Calculated properties

DFT-PBEsol run on LaNbO4Pb2S2 [Pmm2] finished: formation energy = -1.63 eV/atom